Calculations on the (010) surface of TiRu3P2 [Pmc21, #26] (13.6 Å slab) with DFT-LDA yield a work function of 3.9 eV.
Calculations on tin substituting for bismuth in LaPd6Bi [P4/mmm, #123] (1 out of 4) with PET-OMat-S (machine-learned potential) yield a substitutional energy of -1.1 eV.
Calculations on a (11-20)-oriented slab of CaPtAl2 (~9 Å thick, indexed on the ordered crystal's axes, outermost Al replaced by Ga) with HISS yield a near-Fermi-level density of states (DOS, window half-width ≈ 0.2 eV) of 0.375 states/eV per atom.
With rMS-RPBEl, we obtain for a neutral silver monovacancy in Au3Ag2In [Pmmn, #59] (24-atom supercell) a near-Fermi-level density of states (DOS, window half-width ≈ 0.4 eV) of 0.281 states/eV per atom.